First-principles data

We ran PBEsol on wurtzite AlN co-doped with Ca (16.7% of cation sites) and Hf (16.7% of cation sites) (single-domain (0001) epitaxial film, -2% biaxial strain, alloy modeled by one Al32Ca8Hf8N48 SQS) (remark: not checked against measurements) and found that its C11 is 270 GPa, its C12 is 137 GPa, its C13 is 120 GPa, its C33 is 248 GPa and its C44 is 65 GPa.
When Ir(cyclo-CH2CHCHCHCHCH)* → Ir* + cyclo-CH2CHCHCHCHCH* on Ir(111) is calculated with harmonic transition-state theory on rev-vdW-DF2 (remark: this method missed its lab check on barriers), the log10 of the rate constant of the forward reaction in s⁻¹ at 200 °C is 4.5, the log10 of the rate constant of the forward reaction in s⁻¹ at 300 °C is 5.6, the log10 of the rate constant of the forward reaction in s⁻¹ at 400 °C is 6.4 and the log₁₀(k_−1/s⁻¹), reverse step, per site with θ = 1 for each reacting adsorbate, T = 300 °C is 7.6.
When Ru(C2H5)(CO)2_ads on ruthenium (10-15) is calculated with rev-vdW-DF2, the shortest Ru(adsorbate)–Ru(surface) bond length is 2.58 angstrom, the smallest bond length between C of the adsorbate and Ru of the surface is 2.03 angstrom, the smallest bond length between O of the adsorbate and Ru of the surface is 2.38 angstrom, the longest intra-adsorbate Ru-C bond length is 2.42 angstrom, the d(Ru–H) in the adsorbate is 1.95 angstrom and the d(C–H) in the adsorbate is 1.16 angstrom.
We ran r2SCAN on near-interface oxygen vacancy in a-HfO2/a-InGaZnO4 (2.0 Å into the amorphous InGaZnO4 from interface 2, total charge 0, reaction: the O vacancy + H2 → 2 H on its cations) (remark: one path at one site in one model; only H's modes are counted; not checked against measurements) and found that its zero-point energy contribution to the forward reaction barrier for hydrogen (¹H) is -0.095 eV, its zero-point vibrational energy (ZPVE) correction to the forward barrier height, deuterium case is -0.067 eV, its ZPE(transition state) − ZPE(final state) for hydrogen is -0.038 eV, its ZPE correction to the reverse activation energy (D) is -0.027 eV, its zero-point energy correction to the reaction energy, with hydrogen is -0.057 eV and its ZPE correction to ΔE_rxn with D in place of H is -0.040 eV.
When F on O's site in ZrSiO4 (I41/amd) is calculated with r2SCAN, the Bader charge of the F atom in charge state +1 is -0.88 e and the Bader charge of the F atom in charge state -1 is -0.77 e.
We ran optB88-vdW//rev-vdW-DF2 on tetragonal zinc bromide (No. 142) (remark: not checked against measurements) and found that its ΔEf (from solid Zn and Br₂ gas) is -1.15 eV/atom.
We ran DD-RSH-CAM on the point defect In_Ce in ceria (CeO2) and found that its nearest-neighbour distance dNN of In (neighbour: O), charge +2 is 2.11 angstrom, its off-center displacement of In (charge state +2) is 0.46 angstrom, its nearest-neighbour distance dNN of In (neighbour: O), charge +1 is 2.11 angstrom, its off-center displacement of In (charge state +1) is 0.35 angstrom, its nearest-neighbour distance dNN of In (neighbour: O), charge -1 is 2.34 angstrom and its off-center displacement of In (charge state -1) is 0.00 angstrom.
When a free-standing (001) slab of polar orthorhombic (Pca21) HfO2 with 4 cation layers (1×2 slab, polar c axis, 1 extra O²⁻ on the as-cut positive face and as many missing from the as-cut negative face per 52 Å² cell) is calculated with r2SCAN+rVV10 (remark: not checked against measurements; the film left that phase as it relaxed, and what it became depends on the search), the slab energy in excess of the bulk crystal divided by the total area of both surfaces is 2.021 J/m^2, the relative energy ΔE referenced to monoclinic P21/c bulk is 871.1 meV per cation and the difference in vacuum energy level, positively poled face minus negatively poled face is 0.29 eV.
When an isolated system of one neutral cobalt atom and one neutral silver atom (most stable electronic state found within the spin-unrestricted approach) is calculated with scalar-relativistic Hartree-Fock (remark: unlike r2SCAN's), the net number of unpaired electrons at 1.1 Å is 4, the net number of unpaired electrons at 1.2 Å is 4, the net number of unpaired electrons at 1.3 Å is 4, the net number of unpaired electrons at 1.4 Å is 4, the net number of unpaired electrons at 1.5 Å is 4 and the net number of unpaired electrons at 1.6 Å is 4.
We ran HSE06 (partly with r2SCAN force constants) + T-matrix and Boltzmann transport on the point defect Ta_Al in wurtzite aluminum nitride (neutral defect with 2 unpaired electrons, concentration 1 × 10²⁰ cm⁻³, directionally averaged) (remark: the same calculation in r2SCAN missed its lab check; leaves out scattering by the defect's spin or reorientation) and found that its LTC at room temperature with the defect modelled solely by its mass difference ΔM is 122 W m-1 K-1 and its κL (300 K, defect IFC perturbation only) is 200 W m-1 K-1.
When the formation of the neutral complex [Co(C2H6O7P2)(H2O)4] from [Co(H2O)6]²⁺ and C2H6O7P2²⁻ with release of 2 H2O in aqueous solution (ligand, in any protonation state: 1-hydroxyethane-1,1-diphosphonate) is calculated with r2SCAN-D4/SMD//B3LYP-D4 with no outer waters (remark: the same calculation in ωB97M-V/SMD missed its lab check; the method's mean absolute error on like measurements is 8.8 log units), the log K for binding at 25 °C is 14.4.
We ran r2SCAN+rVV10 on 4-atom Pd cluster on the Mo(110) surface (most stable isomer lying flat on the surface) and found that its smallest Pd-Pd separation within the cluster is 2.75 angstrom, its shortest distance to a surface Mo atom is 2.54 angstrom, its net atomic charge summed over the cluster, Bader method is -2.07 e, its net spin magnetization of the cluster by Hirshfeld partitioning is 0.0 μ_B and its adhesion energy from a single-point free-cluster reference at the supported geometry (positive if bound) is 16.37 eV.
When gaseous FeF3⁻ (quintet, anion of: iron trifluoride) is calculated with ωB97X-D3(BJ), the mode 1 harmonic frequency (6 modes sorted low to high) is 139 cm⁻¹, the mode 2 harmonic frequency (6 modes sorted low to high) is 146 cm⁻¹, the mode 3 harmonic frequency (6 modes sorted low to high) is 170 cm⁻¹, the mode 4 harmonic frequency (6 modes sorted low to high) is 502 cm⁻¹, the mode 5 harmonic frequency (6 modes sorted low to high) is 550 cm⁻¹ and the mode 6 harmonic frequency (6 modes sorted low to high) is 551 cm⁻¹.
When polar orthorhombic (Pca21) Hf0.5Zr0.5O2 with Al on 18.8% of the cation sites and compensating vacancies on 4.69% of the O sites (fully relaxed Hf13Zr13Al6O61 supercell, one special quasi-random structure) is calculated with LDA (remark: not checked against measurements), the unit-cell edge length a is 5.128 angstrom, the lattice parameter b is 4.931 angstrom and the c lattice parameter is 5.012 angstrom.
We ran HSE06 ΔSCF on r2SCAN+rVV10 geometries on a surface Ga atom (bonded to 3 O, and to O of the adsorbate; 1.3 Å below the adsorbate-free surface's top heavy atom) beside intact adsorbed O3 on amorphous InGaZnO4 surface with OH at an areal density of 6.9 nm⁻² (surface concentration Γ = 0.86 nm⁻²) (remark: its lab check passed, but had no case like this; one small patch, and a learned potential made the glass; the surface is metastable, as it has a lower form; its calibration, in a metal, may not carry over; a bond of the surface opens) and found that its BE(Ga 2p3/2) relative to E_vac of the surface prior to adsorption (single-line experimental calibration) is 1122.35 eV.
When polar orthorhombic (Pca21) ZrO2 with Ba on 3.12% of the cation sites and compensating vacancies on 1.56% of the O sites ((111)-oriented film, ε = +3% (biaxial), one Zr31BaO63 special quasirandom structure, monodomain, x1 along the long cell axis, x3 along P referenced to fluorite) is calculated with PBEsol (remark: not checked against measurements), the piezoelectric coefficient e33 is -1.81 C/m², the piezoelectric coefficient e31 is -3.14 C/m², the piezoelectric coefficient e32 is -2.61 C/m², the piezoelectric coefficient e15 is -0.56 C/m² and the piezoelectric coefficient e24 is 0.66 C/m².
When an O atom (bonded to 2 In and 1 Ga; 3.69 Å from the defect) at interstitial H (charge -1; as H on metal; nearest metals Ga at 1.6 Å, In at 2.5 Å, Zn at 3.3 Å, Zn at 3.3 Å and In at 3.3 Å) in amorphous In-Ga-Zn oxide (In:Ga:Zn = 2:2:1) is calculated with r2SCAN (remark: not checked against measurements; a learned potential made the glass; usually not the lowest form at this charge; without the cell's charged background, about 0.2 eV higher per unit of positive charge; with the core hole its sign may differ), the ΔEB(O 1s, initial state) with respect to the pristine-film O average is -0.60 eV and the O 1s BE shift (initial state only, same atom, defective minus pristine) is 0.02 eV.
When the point defect Fe_Si in low quartz (silica) (charge +1, spin 3/2, about C2 symmetry, nucleus: Fe with 4 O at 1.69 Å, part of the defect and with the most spin) is calculated with HSE06, the Voronoi spin population of the atom is 2.643 electrons, the site-projected net spin of s character (PAW sphere) is 0.011 electrons, the p-projected spin magnetization within the atom's PAW sphere is 0.028 electrons and the d-projected spin magnetization within the atom's PAW sphere is 2.564 electrons.
We ran rev-vdW-DF2 on Co(CO) on Co/Si-terminated CoSi(100) (remark: this method missed its lab check) and found that its ΔE_form (ref. Co(s), CH4(g), H2O(g), H2(g)) is 1.70 eV.
We ran PBEsol on lithium hopping between interstitial positions in monoclinic gallium oxide (path: the lowest for long-range travel along one line, charge +1) (remark: not checked against measurements) and found that its migration barrier is 0.33 eV, its volume of migration, defined as +∂Em/∂p is 0.8 Å3, its strain derivative of the migration barrier for biaxial strain in the (001) plane (tensile positive) is -30 meV/% and its strain coefficient of the migration energy under uniaxial tension along [100] is -16 meV/%.
When dissociation of adsorbed Al(C2H5)I into Al(C2H5)* and I* on Al-terminated Al3Ti(110) is calculated with harmonic transition-state theory on rev-vdW-DF2 (remark: this method missed its lab check on barriers), the log10 of the rate constant of the forward reaction in s⁻¹ at 200 °C is 11.8, the log10 of the rate constant of the forward reaction in s⁻¹ at 300 °C is 11.9, the log10 of the rate constant of the forward reaction in s⁻¹ at 400 °C is 12.0 and the log₁₀(k_−1/s⁻¹), reverse step, per site with θ = 1 for each reacting adsorbate, T = 300 °C is 12.6.
We ran ωB97M-V//ωB97X-D3(BJ) on the gas-phase dissociative electron attachment e⁻ + ZnEt(OiPr) → ZnEt + OiPr⁻ (remark: not checked against measurements) and found that its thermochemical threshold Eth(0 K) is 2.02 eV.
When the recoil ejection of H from the surface of initially bare W(110), then modified (added H: 28.3 per nm²) (kick along the outward normal to the H atom, which has 1 H-W bond to the surface and is outermost, 0.85 nm² cell at 0 K) is calculated with r2SCAN molecular dynamics (remark: this method missed its lab check on differences between elements' cohesive energies), the critical recoil energy is 2.50 eV and the recoil threshold in units of the frozen-atom removal energy is 1.01.
We ran r2SCAN on As on N's site next to interstitial Ga in wurtzite GaN (P63mc) (charge +3) and found that its net Bader charge of one gallium atom located 3.0 Å from the center of the defect, for the higher-valued of 2 kinds of site there is 1.58 e, its Bader effective charge of an individual N atom at a distance of 3.1 Å from the defect center is -1.63 e, its Bader effective charge of an individual Ga atom at a distance of 3.3 Å from the defect center is 1.48 e, its mean QTAIM charge q(Ga) of 2 atoms 3.6 Å from the centre of the defect is 1.60 e and its Bader effective charge of an individual N atom at a distance of 4.5 Å from the defect center is -1.59 e.